{"formula": "otherwise H-terminated Si(110)", "case": "reaction SnH3* + H* → SnH2* + H2(g) (elimination from an adsorbed fragment; the group's H leaves with the other site's H) at two bonded surface atoms (Si-SnH3 and Si-H), slab area 1.25 nm² per cell", "xc": "r2SCAN+rVV10", "remark": "not checked against measurements", "reaction barrier [eV]": 1.94}
{"formula": "reaction Ru(dmpd)2* + O* → Ru(dmpd)* + CH3C(CH2)CHC(CH3)CH2O* on Ru(10-11)", "case": "dmpd: 2,4-dimethylpentadienyl", "xc": "harmonic transition-state theory on optB88-vdW//rev-vdW-DF2", "remark": "the same calculation in rev-vdW-DF2 missed its lab check on barriers; the path may rise further; a lower path, on which other bonds change too, may exist; only an estimate, as no saddle converged", "log10 of the forward rate constant in site⁻¹ s⁻¹ at 200 °C and unit coverages": 6.4, "log10 of the forward rate constant in site⁻¹ s⁻¹ at 300 °C and unit coverages": 7.5, "log10 of the forward rate constant in site⁻¹ s⁻¹ at 400 °C and unit coverages": 8.3, "300 °C reverse rate constant per site at unit coverages, log10(k/s⁻¹)": -14.0}
{"formula": "a-SiO2 functionalized with OH at 4.1 groups/nm²", "case": "surface Si atom (bonded to 3 O, and to N of the adsorbate; 1.7 Å below the adsorbate-free surface's top heavy atom) beside adsorbed atomic N, adsorbed at an areal density of 0.69/nm²", "xc": "PBEsol ΔSCF on r2SCAN+rVV10 geometries", "remark": "its lab check passed, but had no case like this; one small patch, and a learned potential made the glass; the surface is metastable, as it has a lower form; a bond of the surface opens", "EB(Si 2p3/2) (adsorbate-free surface E_vac = 0, calibrated to one experimental line) [eV]": 108.31, "Si 2p3/2 CLS relative to the substrate component [eV]": -0.28}
{"formula": "CuCl(110)", "case": "reaction Cu(CH3CN)* + CH3CN(g) → Cu(CH3CN)2* at a top Cu atom (originally bonded to 3 Cl), 1.60 nm² cell", "xc": "ωB97M-V//r2SCAN+rVV10", "remark": "not checked against measurements; the whole slab distorted, so it may not be the real surface", "reaction energy of the ligand uptake step [eV]": -0.79}
{"formula": "zircon-type HfSiO4", "case": "N-N pair (N_{O}–N_{O}), charge -1, spin 1/2, about C1 symmetry, nucleus: N with 1 Si at 1.70 Å and 2 Hf at 2.14 to 2.24 Å, part of the defect and with the most spin", "xc": "HSE06", "remark": "this charge is never the stable one", "¹⁴N isotropic hyperfine coupling constant [MHz]": 22.1, "axial part b of the ¹⁴N hyperfine interaction (A∥ = a_iso + 2b) [MHz]": 34.8, "¹⁴N quadrupole coupling constant e²qQ/h [MHz]": 5.35, "asymmetry parameter η": 0.28, "local spin population from Voronoi analysis [electrons]": 0.760, "s-orbital spin population in the atom's PAW sphere [electrons]": 0.017}
{"formula": "indiffusion of atomic chlorine at the aluminum/nickel-terminated NiAl(110) surface", "case": "areal density 1.4 Cl nm⁻², inward hop from the lowest-energy on-surface site to the lowest-energy site between 2.15 and 4.3 Å deep", "xc": "r2SCAN+rVV10 on rescaled rev-vdW-DF2 geometries", "remark": "not checked against measurements; the saddle leads to a state with a displaced host atom", "energy barrier for the entire pathway, neglecting zero-point vibrational energy [eV]": 7.55}
{"formula": "tetragonal SrTiO3", "sg": "I4/mcm", "case": "Ni on Ti's site, charge -1, spin 1/2, about C1 symmetry, nucleus: O with 1 Ti at 1.84 Å, 1 Ni at 2.05 Å and 4 Sr at 2.66 to 2.76 Å, 2.05 Å from the atom with the most spin, mean of 2 alike", "xc": "r2SCAN on HSE06 geometries", "remark": "some of the distortion may be the host's own; in a test radical the isotropic part was over 25% off the all-electron value", "isotropic ¹⁷O hyperfine constant A_iso [MHz]": -67.9, "anisotropic ¹⁷O hyperfine coupling constant b (A∥ = a + 2b) [MHz]": -13.1}
{"formula": "a-InGaZnO4 model prepared by cooling at 3 K/ps", "case": "O atom (neighbours Ga at 1.90 Å (which has 4 O), In at 2.18 Å (5 O), In at 2.27 Å (6 O), In at 2.27 Å (5 O)), pristine structure from quench run 3, 1 eV line broadening, absolute energy scale set by the measured peak of ZnO", "xc": "r2SCAN with a full core hole", "remark": "such values missed their lab check; a learned potential made the glass", "O K-edge absorption onset at a cross section of 0.25 Mb [eV]": 532.26, "centroid energy of the O K-edge absorption spectrum between 528 and 548 eV [eV]": 538.46, "O K-edge XANES peak energy (peak 1 of 3) [eV]": 533.8, "E_peak (O K-edge XAS, 2nd of 3 peaks) [eV]": 538.3, "O K-edge XANES peak position (peak 3 of 3) [eV]": 543.3}
{"formula": "a parallel bilayer of GaSe-type AlSe on PtSe2 in AbC BccB stacking", "case": "sites lettered from the bottom, anions in capitals, strained to a common lattice", "xc": "rev-vdW-DF2", "remark": "not checked against measurements; sensitive to the choice of valence shells", "energy relative to AbC AbbA stacking [meV per unit cell]": 4.91, "interlayer distance between facing atomic planes [Å]": 3.181}
{"formula": "gaseous ScCl3(OH2)", "case": "name: aquatrichloroscandium", "xc": "G0W0@ωB97X-D3(BJ)//ωB97X-D3(BJ)", "remark": "not checked against measurements", "EB of occupied level 1 (numbered from the HOMO, degenerate levels grouped) [eV]": 11.3, "EB of occupied level 2 (numbered from the HOMO, degenerate levels grouped) [eV]": 11.7, "EB of occupied level 3 (numbered from the HOMO, degenerate levels grouped) [eV]": 11.9, "EB of occupied level 4 (numbered from the HOMO, degenerate levels grouped) [eV]": 12.3, "EB of occupied level 5 (numbered from the HOMO, degenerate levels grouped) [eV]": 12.9, "EB of occupied level 6 (numbered from the HOMO, degenerate levels grouped) [eV]": 15.8}
{"formula": "palladium segregated at the Cu(111)∥C-terminated 3C-SiC(-1-1-1) coincidence interface", "case": "one solute per 0.72 nm² of interface, lattice-matched at 13:9 surface cells with a 13.9° twist, mismatch strain of -1.4% and -1.4% taken up by SiC", "xc": "RPBE", "remark": "the same calculation in r2SCAN missed its lab check; an idealized interface, with no sites tried inside the SiC", "Δ(2γ_int) per solute atom in the Rice-Wang model, solute on the Cu fracture surface (negative = embrittling) [eV]": -0.09}
{"formula": "amorphous 3:2:1 indium-gallium-zinc oxide", "case": "Zn atom (neighbours O at 1.87, 1.89 and 2.01 Å; nearest metal Zn at 3.18 Å; 2.47 Å from the defect) at an O vacancy (charge +2; the missing O was bonded to 1 In, 1 Ga and 2 Zn; nearest metals Ga at 2.3 Å, Zn at 2.3 Å, Zn at 2.5 Å, In at 2.6 Å and Zn at 3.1 Å)", "xc": "HSE06 ΔSCF on r2SCAN geometries", "remark": "not checked against measurements; a learned potential made the glass; without the cell's charged background, about 0.2 eV higher per unit of positive charge", "Zn 2p core-level binding energy shift relative to the Zn average in the defect-free film [eV]": 0.85}
{"formula": "amorphous 1:4:1 indium-gallium-zinc oxide", "case": "O atom (bonded to 1 In, 1 Ga and 1 Zn; 2.78 Å from the defect) at interstitial H (charge -1; as H on metal; nearest metals Ga at 1.6 Å, Zn at 2.4 Å, Ga at 2.8 Å, Zn at 2.9 Å and Ga at 3.0 Å)", "xc": "HSE06 on r2SCAN geometries", "remark": "such values missed their lab check; a learned potential made the glass; usually not the lowest form at this charge", "NQCC C_Q for ¹⁷O [MHz]": 5.45}
{"formula": "an O vacancy with added N near the interface of amorphous SiO2 on amorphous InGaZnO4", "case": "1.3 Å into the amorphous InGaZnO4 from interface 1", "xc": "HISS", "remark": "one site in one model; a metastable level in HSE06; the passivant doesn't stay bonded at the defect; includes a wider rearrangement of the stack; an unsure charge correction; the same calculation in HSE06 missed its lab check", "(+5/+4) charge transition level above the VBM of amorphous InGaZnO4 [eV]": 2.42}
{"formula": "cubic W", "sg": "Pm-3n, cubic", "case": "interstitial P diffusion", "xc": "r2SCAN + harmonic transition-state theory", "remark": "not checked against measurements; most of the impurity would be trapped at vacancies, so a measured diffusivity would be lower", "log10 of the diffusion coefficient in m²/s at 100 °C": -11.9, "log10 of the diffusion coefficient in m²/s at 400 °C": -9.3, "log10 of the diffusion coefficient in m²/s at 800 °C": -8.1, "effective activation energy of diffusivity, −kB d(ln D)/d(1/T), at 400 °C [eV]": 0.44, "common logarithm of the diffusion frequency factor D₀ in m²/s at 400 °C": -6.1}
{"formula": "non-crystalline In-Ga oxide of metal composition In:Ga = 2:1", "case": "Ga atom (bonded to 4 O; to 5 O without the defect; 3.24 Å from the defect) at an O vacancy holding one H (charge -1; as H on metal; the missing O was bonded to 2 In and 2 Ga; nearest metals In at 1.9 Å, Ga at 2.1 Å, In at 2.2 Å, Ga at 2.3 Å and Ga at 3.4 Å)", "xc": "HSE06 on r2SCAN geometries", "remark": "such values missed their lab check; a learned potential made the glass; it may ionize in a larger cell; metals trap two of the electrons, and in HSE06 such forms are almost never as stable as charge +1; includes a lasting rearrangement of the glass", "⁷¹Ga NMR quadrupolar coupling parameter C_Q [MHz]": -12.4}
{"formula": "Si–O bond cleavage in water of the SiON model cluster Si(NH2)3–OSiH3 by HF with added HCl", "case": "associative route in 1 M pre-associated etchant with 3 extra explicit solvent waters", "xc": "LC-ωPBE-D3(BJ)/SMD//B3LYP-D4", "remark": "this method missed its lab check", "free energy of the pre-reaction complex with respect to the isolated reactants at 25 °C [kJ mol⁻¹]": -41.7, "G(TS1) − G(separated reactants) for Si–F formation at 25 °C [kJ mol⁻¹]": -21.2, "G(first intermediate, adduct) − G(separated reactants) at 25 °C [kJ mol⁻¹]": -107.3, "Gibbs energy at 25 °C of the second transition state, where the silicon–oxygen bond forms, referenced to infinitely separated reactants [kJ mol⁻¹]": -75.4, "free energy of intermediate 2 (an adduct) with respect to the isolated reactants at 25 °C [kJ mol⁻¹]": -88.8, "ΔG(INT3, adduct) vs. separated reactants at 25 °C [kJ mol⁻¹]": -82.2}
{"formula": "interstitial O defect in the near-interface region of a SiO2/4H-SiC(11-20) stack", "case": "3.5 Å into the amorphous SiO2 from interface 1, bonded to 1 O + 1 Si at charge +1, bonded to 2 Si at charge -2, Fermi level at the VBM of 4H-SiC, against O2 molecules", "xc": "HISS", "remark": "one site in one model; not converged with the cell's size; its depth differs with its charge; not checked against measurements", "defect formation energy in charge state -2 [eV]": 4.30}
{"formula": "cubic NaCl (sodium chloride)", "sg": "Fm-3m, cubic", "case": "sheared along [110] on (001), cell otherwise free to relax", "xc": "PBEsol", "Cauchy shear stress at 1.4% shear strain [GPa]": 0.17, "Cauchy shear stress at 3.5% shear strain [GPa]": 0.42, "Cauchy shear stress at 7% shear strain [GPa]": 0.82, "Cauchy shear stress at 10.5% shear strain [GPa]": 1.20, "Cauchy shear stress at 14% shear strain [GPa]": 1.55, "Cauchy shear stress at 17.5% shear strain [GPa]": 1.84}
{"formula": "non-crystalline In-Zn oxide of metal composition In:Zn = 1:5", "case": "O atom (bonded to 4 Zn; 3.65 Å from the defect) at an O vacancy (charge +2; the missing O was bonded to 3 In and 1 Zn; nearest metals In at 2.3 Å, In at 2.4 Å, In at 2.7 Å, Zn at 2.8 Å and Zn at 3.2 Å)", "xc": "LAK on r2SCAN geometries", "remark": "such values missed their lab check; a learned potential made the glass; the sign means little, as η is near 1", "NQCC C_Q for ¹⁷O [MHz]": -2.09}
{"formula": "interstitial H near the interface of amorphous Al2O3 on bixbyite In2O3(001)", "case": "4.9 Å into the amorphous Al2O3 from interface 2, bonded to 1 O at charge +1, bonded to 2 Al at charge -1", "xc": "HSE06", "remark": "one site in one model; a metastable level; its depth differs with its charge; this method missed its lab check; includes rebonding", "vertical level above valence band of bixbyite In2O3 (charge -1 to 0) [eV]": 0.58, "structural relaxation energy after vertical charging, q = -1 to q = 0 [eV]": 1.75, "1D configuration coordinate offset ΔQ, charge states 0/-1 [amu^½ Å]": 7.3}
{"formula": "the aqueous cleavage of the In-O bond of In(OH)2(H2O)-OGa(OH)2(H2O) (a cluster model of an oxide of In, Ga, Zn or Sn, such as IGZO or ITO) by oxalic acid", "case": "3 further explicit waters, etchant at 1 mol/L, a path on which the metal first binds the new group", "xc": "r2SCAN-D4/SMD//B3LYP-D4", "remark": "this method missed its lab check; the metal has fewer neighbors than in many solids, so may react far more easily than its film; the metal may hold too few waters; ωB97M-V's barriers on metals are below measured ones; forms with a further bridge, which can be much lower, were left out", "free energy of activation ΔG_act (25 °C, max. rise from reactants or any prior minimum) [kJ mol⁻¹]": 53.0, "log10 of the pseudo-first-order Eyring rate constant per bond in s⁻¹ at 25 °C and 1 mol/L etchant": 3.5}
{"formula": "reaction Co(Me-amd)2(g) + 4 HCOOH(g) → Co(s) + 4 HCN(g) + 8 CO(g) + 11 H2(g)", "case": "Me-amd: N,N'-dimethylacetamidinate", "xc": "ωB97M-V with measured sublimation enthalpies", "remark": "this method missed its lab check", "ΔHr at 298 K [eV]": 11.32}
{"formula": "PtSSe(Se-Pt-S)/HfS2 in AbC AbC stacking, PtSSe on top and its atoms listed from the bottom", "case": "atomic planes listed from the bottom, A/B/C for anions, layers strained to share one in-plane unit cell", "xc": "rev-vdW-DF2", "remark": "not checked against measurements", "energy of the valence band top measured from the vacuum level above [eV]": -6.559, "EC − E_vac,top [eV]": -6.068}
{"formula": "indium substituting for aluminum near the interface of amorphous Al2O3 on amorphous In3GaZn2O8", "case": "4-coordinated site (all O) in amorphous Al2O3, 2.0 Å away from interface 2", "xc": "TASK", "remark": "one site in one model; shallow levels aren't counted", "q for E_VBM ≤ EF ≤ E_CBM in a-In3GaZn2O8 [e]": 0.00}
{"formula": "β-Si3N4(0001) with 6.0 NH2 and 6.0 NH per nm²", "case": "reaction N-WF3(NH2)2* + NH3 → N-WF2(NH2)3* + HF (co-reactant's ligand exchange; following N-H* + WF6 → N-WF5* + HF and then N-WF5* + NH3 → N-WF4(NH2)* + HF and then N-WF4(NH2)* + NH3 → N-WF3(NH2)2* + HF; the grafted W is bonded to one N of the surface; one surface proton has also moved), 1.50 nm² cell", "xc": "HSE06-D3(BJ)//r2SCAN+rVV10", "remark": "not checked against measurements; includes a rearrangement of the surface; other bonds change too", "adsorption energy E_ads of the reactant (negative = exothermic) [eV]": -0.42}
{"formula": "subsurface interstitial Cl beneath the Mo/Si-terminated tetragonal MoSi2(110) surface", "case": "1.9 Cl nm⁻², minimum-energy site for 2.15 Å ≤ depth ≤ 4.3 Å", "xc": "BEEF-vdW on rescaled rev-vdW-DF2 geometries", "remark": "the same calculation in rev-vdW-DF2 missed its lab check on pure metals; metastable, as a structure with a displaced host atom lies over 1 eV lower", "ΔE_abs(Cl) vs. HCl(g) − ½ H2(g) (< 0 exothermic) [eV]": 8.45, "energy relative to adsorbed Cl [eV]": 9.76}
{"formula": "extra H atom placed interstitially in amorphous In-Ga-Sn-Zn oxide with In:Ga:Sn:Zn = 2:1:1:2", "case": "145-atom supercell, sample 6", "xc": "HSE06 (relaxed in HSE06) + transition-state theory with r2SCAN prefactors", "remark": "a learned potential made the glass; the activation energy is too high, to judge by measurements on In-Ga-Zn oxides", "effective activation energy of defect diffusion, charge state +1, 100 to 400 °C [eV]": 1.66, "base-10 logarithm of the diffusivity prefactor D0 in cm²/s in the +1 charge state, 100–400 °C": 0.1}
{"formula": "monolayer MoS2 capped with amorphous HfO2", "case": "Mo atom (bonded to 5 S at 2.35 to 2.40 Å; 2.4 Å from the defect's centre; 3.0 Å into the monolayer MoS2 from the other interface) at an S vacancy (charge -1; spin moment 1 μB; 1.5 Å into the monolayer MoS2 from the interface) in a stack", "xc": "HSE06 ΔSCF on HSE06+D3(BJ) geometries", "remark": "atoms' shifts narrowly missed their lab check; one small model of the interface; the mean of any spin-split line", "Mo 3d core-level shift relative to the same atom in the defect-free structure [eV]": -0.87}
{"formula": "an extra Ru atom in amorphous WO3", "case": "mean over cells' lowest sites", "xc": "HSE06 on r2SCAN geometries", "remark": "not checked against measurements; a learned potential made the glass; charge or spin leaves the guest in some cells; an electronic state is unsure; this method may prefer other sites", "(+1/+2) CTL above the VBM [eV]": 3.28}
{"formula": "Ho-doped m-ZrO2 (P21/c), 12.5 cat% Ho, with 3.12% compensating O vacancies", "case": "cell and ions relaxed to zero stress, single Zr28Ho4O62 SQS cell", "xc": "r2SCAN+rVV10", "remark": "not checked against measurements; a more distorted form of the stress-free polar phase is lower", "relative energy with respect to the ferroelectric Pca2_1 phase [meV per formula unit]": -29.1}
{"formula": "a Si dangling bond (backed by two Si and one O) near the interface of Al2O3 on Si(001)", "case": "0.6 Å into the Si from interface 2, the lower (001) face of Si against Al2O3, total charge 0, reaction: Si• + HCl → Si-Cl + H", "xc": "r2SCAN+rVV10", "remark": "one path at one site in one model; the released atom ends up bonded, not free; an end point may not be fully relaxed; more than one step, with one saddle converged; not checked against measurements", "transition-state energy relative to the isolated neutral dangling bond and gas-phase HCl [eV]": 0.51}